A Ru atom (bonded to 4 O) of intact adsorbed RuO4 on H-terminated Si(110) (one H per top-layer Si atom) (coverage = 0.80/nm2) was studied in r²SCAN ΔSCF on r²SCAN+rVV10 geometries (remark: not checked against measurements; at best metastable, as a reacted form is lower; a bond of the surface opens; less sure, as electrons probably drifted into a level that the hole pulls down; less sure for a transition metal in a compound), where its Ru 3d5/2 BE shift from Ru with 4 bonded O neighbors in RuO4 vapor equals -6.88 eV and its screening contribution to the Ru 3d5/2 binding energy shift with respect to Ru bound to 4 O atoms in gaseous RuO4 equals -3.77 eV. the sublimation 1/2 In2(dmae)2(Me)4(s) → InC6H16NO(g) (molecular crystal, space group Pna21) was studied in r²SCAN+rVV10//rev-vdW-DF2 (remark: the same calculation in rev-vdW-DF2 missed its lab check on differences between like compounds), where its sublimation energy excluding zero-point and thermal contributions equals 142.6 kJ/mol and its ΔH_sub(298 K) equals 137.2 kJ/mol. Interstitial Y in WN in Pm-3m was studied in r2SCAN (remark: not checked against measurements), where its dissolution energy of Y, referenced to bulk Y equals 0.70 eV. The ligand transfer Cl* + Sn(acac)2 → acac* + SnCl(acac), which hands acac to a top La atom (originally bonded to 8 Cl) on LaCl3(10-10) facet (1.96 nm² slab cell) was studied in r²SCAN+rVV10, where its bond length of the newly formed O–La bond in the product state equals 2.30 Å. The band of the antisymmetric Si-O stretch of O bonded to two Si (one mode per cell) at the reacting site before the step O-SiMe3* + WF6 → O-WF5* + SiMe3F (earlier: SiMe3(NMe2) binds at O-H and loses NMe2 as HNMe2) on (101) surface of α-cristobalite SiO2 with 4.9 Q³ silanols/nm² (1.6 nm² per periodic cell) was studied in rev-vdW-DF2, where its bond length averaged over the stretching bonds equals 1.640 Å. Within collision-limit rate theory on PBE0-D3(BJ)//ωB97X-D3(BJ), the protonolysis reaction ScHCl2(g) + H2(g) → ScH2Cl(g) + HCl(g) (remark: the same calculation in ωB97M-V missed its lab check on rates; no saddle was found, and the real rate may be far lower) is found to have a log10 rate constant (upper bound, cm3 molecule-1 s-1, 100 °C, high-P limit) of -38.4, a log10 rate constant (upper bound, cm3 molecule-1 s-1, 200 °C, high-P limit) of -31.9, a log10 rate constant (upper bound, cm3 molecule-1 s-1, 300 °C, high-P limit) of -27.8 and a log10 rate constant (upper bound, cm3 molecule-1 s-1, 400 °C, high-P limit) of -24.8. The Si-Si pair (Si_Ga–Si_Ga) in GaP (charge +1, spin 1/2, about C2v symmetry, nucleus: P with 4 Ga at 2.34 to 2.36 Å, 5.9 Å from the atom with the most spin, mean of 2 alike) was studied in HSE06 (remark: the isotropic part lacks core polarization), where its ³¹P HFC Axx (principal value of smallest magnitude) equals 83.9 MHz, its ³¹P hyperfine parameter Ayy (principal value of intermediate magnitude) equals 87.6 MHz and its ³¹P A-tensor principal component of greatest magnitude equals 97.6 MHz. The N-Ti pair (N_O–Ti_Hf) in tetragonal HfSiO4 in I41/amd (charge 0, spin 1/2, about Cs symmetry, nucleus: O with 1 Si at 1.63 Å and 2 Hf at 2.11 to 2.28 Å, 2.86 Å from the atom with the most spin, mean of 2 alike) was studied in PBEsol on HSE06 geometries (remark: the sign means little, as η is near 1), where its quadrupolar coupling constant χ of oxygen-17 equals 2.50 MHz. Within DD-r²SCAN, the Ca-Cl pair (Ca_Ga–Cl_O) in monoclinic Ga2O3 (minimum-energy configuration at every charge state) (remark: not checked against measurements) is found to have a charge-state transition level (+/0) referenced to the VBM of 1.25 eV, a ∂(ε(+1/0) − E_VBM)/∂P of -10 meV/GPa and a shift per unit pressure of the (+1/0) trap depth measured from the conduction band edge, EC − ET of 54 meV/GPa. Within LAK on r²SCAN geometries, an O atom (bonded to 2 Ga and 1 Zn; 2.50 Å from the defect) at an O vacancy with one H 3.1 Å away (charge -1; as H on metal; the missing O was bonded to 1 In, 2 Ga and 1 Zn; the metals nearest to the vacant site are Zn at 1.6 Å, In at 2.0 Å, Ga at 2.3 Å, In at 3.2 Å and Ga at 3.4 Å) in reduced-density amorphous InGaZnO4 (ρ = 5.24 g cm⁻³) (remark: such values missed their lab check; a learned potential made the glass; it may ionize in a larger cell; metals trap two of the electrons, and in HSE06 such forms are almost never as stable as charge +1) is found to have a nuclear quadrupole coupling constant C_Q of ¹⁷O of 5.57 MHz. an amorphous mixed oxide of indium, gallium and zinc in the atomic proportions 4:1:1 (quenched structure 6, no defects) was studied in LAK ΔSCF on r²SCAN geometries (remark: such values missed their lab check; a learned potential made the glass), where its change in the site-averaged binding-energy spacing ΔEB(O 1s − In 3d) on going from crystalline In2O3 to the sample equals 0.02 eV, its change in mean [BE(O 1s) − BE(Ga 2p)] vs. crystalline β-Ga2O3 equals -0.44 eV and its change in the site-averaged binding-energy spacing ΔEB(O 1s − Zn 2p) on going from crystalline ZnO to the sample equals -0.51 eV. Within r²SCAN-D4/SMD//B3LYP-D4, OH⁻ attack on a Si(OSiH3)(OH)2-OSiH3 cluster representing SiO2 with Si–O bond rupture in aqueous medium (plus 6 explicit H2O, etchant conc. 1 M, proceeding associatively) (remark: this method missed its lab check) is found to have a Gibbs free energy of association of the separated reactants into the reactant complex at 25 °C of -28.2 kJ/mol, a free energy of TS1 (Si–O formation with H transfer) relative to the isolated reactants at 25 °C of 38.7 kJ/mol, a Gibbs free energy of the intermediate (adduct) relative to the separated reactants at 25 °C of 2.7 kJ/mol, a Gibbs energy at 25 °C of the second transition state, where the silicon–oxygen bond breaks, referenced to infinitely separated reactants of 25.7 kJ/mol and a Gibbs free energy of the product complex relative to the separated reactants at 25 °C of -24.5 kJ/mol. Within rev-vdW-DF2, the surface reaction Hf(NH3)Br3(ads) → Hf(HBr)(NH2)Br2(ads) on HfN(100) with Hf/N termination is found to have a d(N–H) at the transition state for the bond being cleaved of 2.19 Å, a transition-state Br–H distance for the bond being formed of 1.46 Å, a magnitude of the TS imaginary frequency with the slab atoms held fixed of 313 1/cm, a q_ads(TS), net Bader charge of -0.52 e and a ΔZPE‡ (forward) of -0.17 eV. cubic BAs in F-43m (under uniaxial compression along [100], all other stress components relaxed) was studied in r2SCAN, where its small-strain Young's modulus equals 263 GPa. Within LDA, rock salt AlN with Ca on 16.7% of the cation sites and Ge on 16.7% of the cation sites (stress-free, one quasi-random Al32Ca8Ge8N48 cell) (remark: the same calculation in r2SCAN+rVV10 missed its lab check) is found to have a relative energy with respect to the wurtzite phase of 319.7 meV per formula unit. Within PBEsol on r²SCAN+rVV10 geometries, (Mg, W) co-doped rutile TiO2 with 1 Mg and 1 W on Ti sites in 16 formula units (putative ground state (lowest found), stress-free, Fmm2, axes of the ideal rutile cell, a ≤ b) (remark: not checked against measurements) is found to have an average Born effective charge of Ti along the a axis of 6.15 e, an average Born effective charge of Ti along the b axis of 6.15 e, a mean Born effective charge Z*cc of Ti of 7.46 e, an average Born effective charge of W along the a axis of 8.67 e, an average Born effective charge of W along the b axis of 8.67 e and a mean Born effective charge Z*cc of W of 8.25 e. Within DD-PBE0 on HSE06 geometries, the Ca-F pair (Ca_Al–F_O) in sapphire (Al2O3) (charge +2, spin 1, about C1 symmetry, nucleus: O with 3 Al at 1.86 to 1.96 Å, 1 O at 2.13 Å and 1 Ca at 2.14 Å, 2.13 Å from the atom with the most spin, mean of 2 alike) is found to have an isotropic hyperfine parameter a for ¹⁷O of -36.4 MHz, an anisotropic part b of the ¹⁷O hyperfine interaction (A∥ = a_iso + 2b) of -36.9 MHz, a quadrupolar coupling constant χ of oxygen-17 of -7.08 MHz and a Voronoi spin population of the atom of 0.440 electrons. rock salt Zn0.67Mg0.33O with S on 8.33% of the anion sites (0 GPa, Zn32Mg16O44S4 quasirandom supercell, single configuration) was studied in HSE06 on r²SCAN+rVV10 geometries (remark: the same calculation in r2SCAN+rVV10 missed its lab check), where its relative energy with respect to the wurtzite phase equals 203.5 meV per formula unit. Within LAK on r²SCAN geometries, a Zn atom (bonded to 4 O; 3.46 Å from the defect) at an O vacancy (charge 0; the missing O was bonded to 1 Ga and 3 Zn; nearest metals Zn at 1.5 Å, Ga at 1.6 Å, Zn at 2.0 Å, Zn at 2.7 Å and Zn at 3.5 Å) in amorphous mixed oxide of indium, gallium and zinc in the atomic proportions 1:3:6 (remark: such values missed their lab check; a learned potential made the glass) is found to have a ⁶⁷Zn quadrupole coupling constant (C_Q) of 14.1 MHz. Within transition-state theory on rev-vdW-DF2//r²SCAN+rVV10, the etch step (*Ge)2(*GeH)Ge(OH) + H2O(g) → (*Ge)2Ge(OH)2 + *GeH2 (H2O breaking the Ge-Ge dimer bond) on (100) face of germanium in the 2×1 reconstruction, with each dimer passivated by one OH and one H and OH confined to one side of the row (at the Ge initially bonded to O at 1.80 Å and to Ge at 2.44, 2.45 and 2.51 Å, breaking its 2.51 Å bond, 1.28 nm² cell) (remark: r2SCAN+rVV10 missed its lab check on barriers) is found to have a decadic logarithm of the barrier-crossing frequency per vacant site in s⁻¹ from the gas at 1 Torr and 250 °C of -2.5, a decadic logarithm of the barrier-crossing frequency per vacant site in s⁻¹ from the gas at 1 Torr and 600 °C of -0.7, a decadic logarithm of the barrier-crossing rate constant in s⁻¹ from the adsorbed state at 25 °C of -6.2, a decadic logarithm of the barrier-crossing rate constant in s⁻¹ from the adsorbed state at 250 °C of 1.3 and a decadic logarithm of the barrier-crossing rate constant in s⁻¹ from the adsorbed state at 600 °C of 5.3. Within PBEsol ΔSCF on r²SCAN+rVV10 geometries, a Cl atom (in Cl3Si; bonded to Si, and to Cu of the surface) of reacted SiCl4 (split into Cl3Si (on Cu and O) and Cl (on Cu)) on bare Cu2O(111) surface (coverage = 0.81/nm2) (remark: not checked against measurements; another termination may be more stable; the surface is metastable, as it has a lower form; includes a rearrangement of the slab; other products may be lower; less sure, as electrons probably drifted into a level that the hole pulls down) is found to have a Cl 2p3/2 core-level shift (CLS) from the line of Cl bound to Si in gas-phase SiCl4 of -0.88 eV. An added Ge atom in hexagonal MoC in P-6m2 (occupying a C site after displacing its C atom) was studied in r2SCAN, where its q_Bader(Ge) equals -0.04 e, its atomic magnetic moment of germanium equals 0 Bohr magnetons, its trace of the relaxation volume tensor equals 16.0 Å^3, its closest Ge-C contact equals 2.01 Å and its closest Ge-Mo contact equals 2.27 Å. Within binary-encounter-Bethe (BEB) theory on G0W0 levels//ωB97X-D3(BJ), gaseous CuS (name: copper monosulfide) (remark: not checked against measurements) is found to have a total electron-impact ionization cross section at 70 eV of 7.47 Å², a total electron-impact ionization cross section at 100 eV of 7.51 Å², a total electron-impact ionization cross section at 200 eV of 6.58 Å², a total electron-impact ionization cross section at 500 eV of 4.38 Å² and a total electron-impact ionization cross section at 1000 eV of 2.84 Å². near-interface C dangling bond (Si3 backbonds) + SH, SiO2 on polar 4H-SiC (1.0 Å into the 4H-SiC from its (000-1) carbon-face interface with SiO2 (interface 2)) was studied in HISS (remark: one site in one model; shallow levels aren't counted; a lower structure may be missing; a nearby site is lower; a lower state of another sort isn't counted; its depth differs with its charge), where its stable charge state in the p-type limit (EF at the top of the 4H-SiC valence band) equals 1 e and its q(EF = EC), 4H-SiC equals 0.00 e. Within r2SCAN, vacancy-assisted Rh migration in hexagonal TaSi2 in P6222 (replacing silicon, with a silicon-site vacancy as its partner) (remark: not checked against measurements; activation energies built on it missed their lab check) is found to have an activation energy for migration in the [001] direction of 1.12 eV, an Em (3D), upper bound of 1.42 eV and an E_saddle,max (solute hops) − E_min (solute–vacancy pair) of 0.86 eV. Within r²SCAN+rVV10 on rev-vdW-DF2 geometries, an ordered monolayer of the thiol C12H26S (R-SH → RS* + ½ H2, R = dodecyl) on bare Ni(111) surface (surface density 3.85 molecules per nm², 1 in each cell) (remark: not checked against measurements) is found to have a SAM formation energy per molecule vs the unfunctionalized surface and gas-phase precursor (negative if exothermic) of -2.75 eV and a WF of the uncoated surface of 5.00 eV. Within HSE06 + transition-state theory with r²SCAN prefactors, interstitial H in amorphous In-Ga-Mg oxide (In:Ga:Mg = 1:1:1) (154-atom sample no. 4) (remark: a learned potential made the glass; the activation energy is too high, to judge by measurements on In-Ga-Zn oxides) is found to have a log10 of the defect diffusion coefficient in cm²/s at 100 °C, with the Fermi level at the CBM and trapping at charge -1 of -19.9, a log10 of the defect diffusion coefficient in cm²/s at 200 °C, with the Fermi level at the CBM and trapping at charge -1 of -15.8, a log10 of the defect diffusion coefficient in cm²/s at 300 °C, with the Fermi level at the CBM and trapping at charge -1 of -13.1 and a log10 of the defect diffusion coefficient in cm²/s at 400 °C, with the Fermi level at the CBM and trapping at charge -1 of -11.3. GaN(10-10), with one OH on each top Ga and one H on each top N, after replacing 2.0 OH per nm² by Cl (0.99 nm² cell) was studied in RPBE//r²SCAN+rVV10, where its vacuum level offset between the modified and unmodified surfaces (modified minus unmodified), referenced to the bulk-like region of the slab equals 0.51 eV. the pre-reaction complex of the gas-phase ligand exchange WH2F4 + BH3 → WH3F3 + BH2F (singlet spin state) was studied in ωB97X-D3(BJ), where its S_rel (298 K, 1 bar, separated reactants as zero) equals -147.5 J/(mol K), its W···B separation in the additional bonding contact between the reactants equals 2.38 Å, its MBO of the extra W–B bond between the two reactants equals 0.46, its H···B separation in the additional bonding contact between the reactants equals 1.35 Å, its MBO of the extra H–B bond between the two reactants equals 0.39 and its total Hirshfeld charge of the reactant 1 fragment equals 0.10 e. Within CCSD(T) with a fixed core hole on r²SCAN+rVV10 geometries, an O atom (bonded to C) of gaseous butanal (isolated molecule) is found to have an O 1s BE shift from O with 2 bonded H neighbors in H2O vapor of -1.43 eV. The reaction O-H* + SiMe3(NMe2) → O-SiMe3* + HNMe2 (first ligand exchange) on hydroxylated rutile SnO2(110) with 4.7 on-top OH and 4.7 bridging OH per square nanometre (in-plane supercell area 1.29 nm²) was studied in rev-vdW-DF2//r²SCAN+rVV10 (remark: r2SCAN+rVV10 missed its lab check on barriers; a barrierless path may exist; a higher saddle may lie on the way; a lower path may exist; sensitive to the slab's thickness; the saddle covers only a later part of the step; the saddle covers only part of the step), where its reverse barrier from the adsorbed products equals 0.83 eV. Within HSE06 ΔSCF, a Zn atom (bonded to 4 O at 1.95 to 2.12 Å; 2.0 Å from the defect's centre; 1.5 Å into the amorphous InGaZn4O7 from the interface) at an O vacancy (charge 0; 0.6 Å into the amorphous InGaZn4O7 from the interface) in a stack of amorphous HfO2/amorphous InGaZn4O7 heterostructure (remark: atoms' shifts narrowly missed their lab check; one small model of the interface) is found to have a Zn 2p CLS vs. mean BE inside defect-free a-InGaZn4O7 of -0.54 eV.